Simulation summary

1. Sc4YbO6 in Cmcm, No. 63: DFT (PBEsol) magnetization M 0.00 Bohr magnetons per atom